compound	symmetry	theory	result
Na2Ca(CO3)2	P1	PBEsol	high-frequency dielectric constant 2.54; frequency of the softest optical mode at the Brillouin-zone center 65 cm-1; wavenumber of the highest vibrational mode at the Brillouin zone center with TO–LO splitting 1566 cm-1; reciprocal effective permittivity for polarons (1/ε∞ − 1/ε0) 0.282
LaYb	Pm-3m	anisotropic Eliashberg theory in r²SCAN	Tc within anisotropic Migdal-Eliashberg theory at the r2SCAN level 3.3 K
Au5Cd	R32	isotropic Eliashberg theory in PBEsol	superconducting T_c within the isotropic approximation to Eliashberg theory 0.0 K
cadmium zirconate (CdZrO3)	R3c	r²SCAN+rVV10	m*_DOS,e 0.43 m_e; electron effective mass in the lightest direction 0.41 m_e; maximum directional electron effective mass 0.50 m_e; energy separation to the next conduction band at the CBM 1.60 eV; valence-band DOS effective mass 5.44 m_e; hole effective mass in the lightest direction 2.78 m_e